Si: silicon with 1 B and 2 O added, and 2 Si removed, in charge state −1, structure e8f84a; r²SCAN; E − E_start -0.32 eV